DFT results

the reaction H2* + Cl* → HCl* + H* on Rh(211) precovered with 5.6 Cl per nm², 1.07 nm² cell
functional: rev-vdW-DF2
remark: this method missed its lab check on clean surfaces' barriers
ETS − EIS, with the reactants adsorbed separately as the initial state: 0.87 eV
reverse reaction barrier with respect to separately adsorbed products: 0.83 eV

the reaction Si2H6* + I* → SiH3SiH2* + HI* on Si-terminated NbSi2(10-12) precovered with 5.2 I per nm², 1.53 nm² cell
functional: r2SCAN+rVV10//rev-vdW-DF2
remark: the same calculation in rev-vdW-DF2 missed its lab check on clean surfaces' barriers; the surface itself rearranges; an adsorbed state may be short-lived; the barrier may be too high, as the path starts above the reactants' lowest state; the layer rearranges into a higher form than its reference, and a lower one may exist
ETS − EIS, with the reactants adsorbed separately as the initial state: 3.49 eV